Task: estimate the DFT (r2SCAN) result for CoErB4 (Pbam).
Answer: formation energy -0.63 eV/atom

Task: estimate the r2SCAN+U result for Cr5Al3O12 (R3).
Answer: formation energy -2.75 eV/atom

Task: estimate the DFT (r2SCAN) result for ScIn2Sn2 (Cmmm).
Answer: formation energy -0.20 eV/atom

Task: estimate the r2SCAN+U result for MnHAsO3 (P-1).
Answer: formation energy -1.47 eV/atom

Task: estimate the DFT (r2SCAN) result for Li2CrH4 (Imma).
Answer: formation energy -0.26 eV/atom

Q: What does r2SCAN+rVV10 give for 4H-plumbous iodide (P63mc)?
A: The formation energy is -0.73 eV/atom.
Experimentally, PbI2 (CdI2 type, P-3m1) has a formation enthalpy of -41.85 kcal/mol, or -0.6049 eV/atom (298 K).

Q: What does DFT (r2SCAN) give for RhCo2TaH (P4/mmm)?
A: The formation energy is -0.21 eV/atom.

Task: estimate the DFT (r2SCAN) result for RhPaAs (P63/mmc).
Answer: formation energy -1.04 eV/atom

Task: estimate the DFT (r2SCAN) result for NbLi2NaO4 (Pmn21).
Answer: formation energy -2.53 eV/atom

Task: estimate the DFT (r2SCAN) result for Mn2La2GeO7 (P-421m).
Answer: formation energy -2.69 eV/atom

Q: What does DFT (r2SCAN) give for K2IrBr2F4 (C2/m)?
A: The formation energy is -1.96 eV/atom.

Q: What does r2SCAN+rVV10 give for Cs2SnF6 (P-3m1)?
A: The formation energy is -3.07 eV/atom.

Task: estimate the DFT (r2SCAN) result for AlLi5S4 (P21/m).
Answer: formation energy -1.49 eV/atom

Q: What does DFT (r2SCAN) give for Co5ZnAl4 (C2/m)?
A: The formation energy is -0.41 eV/atom.

Task: estimate the DFT (PBE) result for chromous iodide (Pmmn).
Answer: formation energy -0.29 eV/atom
As measured, CrI2 (phase not stated) has a formation enthalpy of -158.3 kJ/mol (298 K).

Task: estimate the HSEsol result for CuZn3BS5 (P1).
Answer: formation energy -0.76 eV/atom